We ran B3PW91 on orthorhombic ordered Mg0.25Zn0.75S0.5Se0.5 in Fmm2, orthorhombic and found that its computed band-gap energy is 3.27 eV.
When monoclinic Ba4Tl3InAs4 in Cm, monoclinic is calculated with optPBE-vdW, the ΔH_f is -0.78 eV/atom.
When monoclinic ordered Mg0.5Zn0.5Se0.5Te0.5 in Cc, monoclinic is calculated with LDA+U, the hole effective mass (harmonic mean over directions) is 0.362 m₀.
When CuAu-ordered AgInS2 is calculated with evGW0@r2SCAN, the computed band-gap energy is 1.28 eV. As measured, AgInS2 (chalcopyrite, I-42d) has a band gap of 1.91 eV (300 K, direct, unpolarised light, photoconductivity).
When rock salt HfN (ε = +1.6% along [111], all other strain components zero) is calculated with DFT (PBEsol), the ρ_ph(300 K) in the ab plane is 12.04 μΩ cm, the phonon-limited resistivity along the c axis at room temperature is 11.89 μΩ cm, the λ is 0.742 and the mean free path l_e of conduction electrons at room temperature is 5.684 nm. Measurements on unstrained HfN (cubic, Fm-3m) find a resistivity of 33 μΩ cm (298 K). Measurements on unstrained HfN (fcc, Fm-3m) find a resistivity of 33 μΩ cm.
We ran evGW0@r2SCAN on cubic ZnTe in F-43m, cubic (under +4.5% shear between [110] and [001]) and found that its computed band-gap energy is 2.37 eV. In experiments on unstrained ZnTe (cubic, F-43m), the band gap is 2.25 eV (300 K).
We ran r2SCAN meta-GGA on tetragonal FrTl2NbSe4 in I-42m, tetragonal and found that its hole effective mass (harmonic mean over directions) is 0.638 m₀ and its largest normal-mode wavenumber at the simulation cell's Brillouin-zone center is 313.8 cm-1.
When tetragonal K2MgGeS4 in I-42m, tetragonal is calculated with DFT (PBEsol), the C44 is 11.38 GPa, the largest normal-mode wavenumber at the simulation cell's Brillouin-zone center is 391.8 cm-1, the ν_H is 0.264, the polycrystalline longitudinal sound velocity is 4.239 km s⁻¹, the transverse acoustic velocity v_T in polycrystalline form is 2.401 km s⁻¹ and the elastic-constant Debye temperature T_D is 278.7 K.